DFT results

monoclinic Hf2TiS4Se2 in C2/m, No. 12, two-dimensional crystal, 2 ML by rev-vdW-DF2 => electron affinity 5.66 eV
cubic NbCoNiAl intermetallic in F-43m, No. 216 by optB88-vdW => D(E) averaged from about 0.4 eV below to about 0.4 eV above E_F 0.923 states/eV per atom, spin polarization around the Fermi energy -15.05 %, maximum atom-resolved spin moment 0.434 μB